According to DFT (PBEsol), Cu$_3$AgNb$_4$O$_{12}$ [No. 1] has a formation energy from the elements of -1.9 eV/atom.
At the DFT (PBEsol) level, the C$_{\mathrm{i}}$ (q = 0) defect in Hf$_2$RuAl$_3$ [No. 166] (supercell of 24 atoms) shows a density of states N(E) averaged over approximately E$_F$ ± 0.4 eV of 0.666 states/eV per atom.
At the HSE06 hybrid DFT level, the (11$\bar{2}$0) face of InAl$_3$PAs$_3$ [No. 156] (t$_{film}$ = 10.1 Å) shows a calculated E$_g$^dir of 2.163 eV.
At the r2SCAN meta-GGA level, the Bi$_{\mathrm{Ti}}$ defect in Mg$_2$TiO$_4$ (magnesium orthotitanate) [No. 55] (1 of 4 replaced) (remark: doubtful) shows a total spin moment m$_s$ of the cell of 0.500 μ_B and a largest atomic spin magnetic moment of 0.082 μ_B.